DFT results

transition-state theory on optB88-vdW//r2SCAN+rVV10 gives the reaction [C4H9N]H* + RuO4 → [C4H9N]ORuO2(OH)* at a full inhibitor layer of butylamine (bound by BuNH2 → C4H10N* + ½ H2; 6.1 per nm²) on bare Cu(111) (1.48 nm² cell, gas at 10 Pa) (remark: not checked against measurements; an unconfirmed saddle; the adsorbed precursor is ionized, so this holds only at about one per cell; with estimated vibrations) a log10 of the net rate per site in s⁻¹, ignoring competing reactions (150 °C) of -4.8, a log10 of the net rate per site in s⁻¹, ignoring competing reactions (250 °C) of -3.8 and a log10 of the net rate per site in s⁻¹, ignoring competing reactions (350 °C) of -4.5. HSE06 + Boltzmann transport with a constant relaxation time predicts that CsCl-type ScAu (structure optimized with r2SCAN) (remark: the same calculation in r2SCAN missed its lab check on Hall coefficients for a constant mean free path; the lattice has imaginary phonons at 295 K in one or more functionals) has an ordinary weak-field Hall coefficient at 295 K (negative if electron-like) of 0.308 ×10⁻¹⁰ m³/C.